Computed values

| Compound | Space group | Case | Theory | Result |
|---|---|---|---|---|
| ordered Sn0.625Si0.375 | P-4m2 | - | MACE-MPA-0 (machine-learned potential) | volume 29.0 Å³/atom |
| ZnO2 (zinc oxide) | Pa-3 | uniaxially strained by +3% along [110], zero transverse strain | PET-OMat-S+D3(BJ) (machine-learned potential) | energy relative to the unstrained cell 5.817 meV/atom; uniaxial stress, positive in tension 6.134 GPa |
| Hf2VW3 | P4/mmm | - | r2SCAN+SOC | density of states within about 0.2 eV of the Fermi level 1.276 states/eV per atom |
| Pd2AuTe6 (palladium gold telluride) | P-31m | P-31m atomic arrangement with 67% mixed pairs | OFR2 | calculated band gap 0.00 eV |
| In2B4PSb5 | P3m1 | -1.5% biaxial strain in the (0001) plane | r2SCAN+rVV10 | strain normal to the (0001) plane 2.485 % |
| Sn3HfS3Se5 | P3m1 | +1% (0001) biaxial strain | HSE | calculated smallest direct gap 1.730 eV; median energy of the optical transitions 5.262 eV |
| AuGaS2 | I-42d | - | PET-MAD-S 1.6+D3(BJ) (machine-learned potential) | volume 20.8 Å³/atom |
| MgHg2Zn3Te6 | P3m1 | -3.6% biaxial strain in the (10-10) plane, other dimensions held | HSE | calculated smallest direct gap 1.338 eV; hole mass (harmonic mean over directions) 0.271 m_e; energy relative to the unstrained cell 28.64 meV/atom; mean in-plane stress, positive in tension -4.222 GPa |